Simulation summary

According to r2SCAN+SOC + Boltzmann transport with a constant relaxation time, HgPd$_{5}$P in P4/mmm (r2SCAN lattice parameters and atomic positions) (remark: the same calculation in r2SCAN missed its lab check on Hall coefficients for a constant mean free path; the mean Hall coefficient's sign depends on the scattering that is assumed) has a normal Hall coefficient at 295 K (low field along a, negative for n-type conduction) of 0.331 ×10⁻¹⁰ m³/C, a 295 K low-field ordinary Hall coefficient (B along c, electrons negative, holes positive) of -1.83 ×10⁻¹⁰ m³/C and an ordinary ⟨R$_{H}$⟩ (295 K, B → 0, orientation average) of -0.389 ×10⁻¹⁰ m³/C.
At the r2SCAN + Boltzmann transport with a constant relaxation time level, C14 Os$_{2}$Hf (r2SCAN lattice parameters and atomic positions) (remark: this method missed its lab check on Hall coefficients for a constant mean free path) shows a normal Hall coefficient at 295 K (low field along a, negative for n-type conduction) of 2.11 ×10⁻¹⁰ m³/C, a 295 K low-field ordinary Hall coefficient (B along c, electrons negative, holes positive) of -8.69 ×10⁻¹⁰ m³/C and an ordinary ⟨R$_{H}$⟩ (295 K, B → 0, orientation average) of -1.49 ×10⁻¹⁰ m³/C.
At the RPBE + Boltzmann transport with electron-phonon scattering level, BePd$_{2}$ in I4/mmm (remark: the same calculation in r2SCAN missed its lab check on Hall coefficients for a constant mean free path) shows a normal Hall coefficient at 295 K (low field along a, negative for n-type conduction) of -0.790 ×10⁻¹⁰ m³/C, a 295 K low-field ordinary Hall coefficient (B along c, electrons negative, holes positive) of 0.096 ×10⁻¹⁰ m³/C, an ordinary ⟨R$_{H}$⟩ (295 K, B → 0, orientation average) of -0.495 ×10⁻¹⁰ m³/C and a phonon-limited Hall mobility at 295 K from direction-averaged transport coefficients of 13 cm²/Vs.
According to r2SCAN+SOC + Boltzmann transport with a constant mean free path, CsCl-type YTl in Pm-3m (r2SCAN structure) (remark: the same calculation in r2SCAN missed its lab check) has a low-field Hall coefficient R$_{0}$ at T = 295 K of -2.09 ×10⁻¹⁰ m³/C.
According to PBEsol + Boltzmann transport with a constant mean free path, Y4PdGa12 in Im-3m (r2SCAN structure) (remark: the same calculation in r2SCAN missed its lab check) has a low-field Hall coefficient R$_{0}$ at T = 295 K of 8.97 ×10⁻¹⁰ m³/C.
At the r2SCAN + Boltzmann transport with a constant relaxation time level, Ir$_{2}$Si in Pnma (after r2SCAN structural relaxation, unit cell with b < a < c) (remark: this method missed its lab check on Hall coefficients for a constant mean free path; a component's sign depends on the scattering that is assumed) shows a normal Hall coefficient at 295 K (low field along a, negative for n-type conduction) of 4.38 ×10⁻¹⁰ m³/C, an ordinary Hall coefficient R$_{0}$ at 295 K in a weak field parallel to b (negative for electron-like carriers) of 2.02 ×10⁻¹⁰ m³/C, a 295 K low-field ordinary Hall coefficient (B along c, electrons negative, holes positive) of 1.02 ×10⁻¹⁰ m³/C and an ordinary ⟨R$_{H}$⟩ (295 K, B → 0, orientation average) of 2.48 ×10⁻¹⁰ m³/C.
According to r2SCAN + Boltzmann transport with electron-phonon scattering, MoSi2-type Hf2Cu in I4/mmm (remark: this method missed its lab check on Hall coefficients for a constant mean free path) has a normal Hall coefficient at 295 K (low field along a, negative for n-type conduction) of 10.3 ×10⁻¹⁰ m³/C, a 295 K low-field ordinary Hall coefficient (B along c, electrons negative, holes positive) of 1.69 ×10⁻¹⁰ m³/C, an ordinary ⟨R$_{H}$⟩ (295 K, B → 0, orientation average) of 7.41 ×10⁻¹⁰ m³/C and a phonon-limited Hall mobility at 295 K from direction-averaged transport coefficients of 25 cm²/Vs.
According to r2SCAN + Boltzmann transport with a constant mean free path, SnZr$_{2}$C MAX phase in P6$_{3}$/mmc (r2SCAN lattice parameters and atomic positions) (remark: this method missed its lab check; a component's sign depends on the scattering that is assumed) has a normal Hall coefficient at 295 K (low field along a, negative for n-type conduction) of -1.89 ×10⁻¹⁰ m³/C, a 295 K low-field ordinary Hall coefficient (B along c, electrons negative, holes positive) of -1.46 ×10⁻¹⁰ m³/C and an ordinary ⟨R$_{H}$⟩ (295 K, B → 0, orientation average) of -1.75 ×10⁻¹⁰ m³/C.